* hexagonal Zr<sub>3</sub>C<sub>2</sub>Si (space group P6<sub>3</sub>/mmc, hexagonal): r2SCAN+SOC near-Fermi-level density of states (DOS, window half-width ≈ 0.4 eV) 0.279 states/eV per atom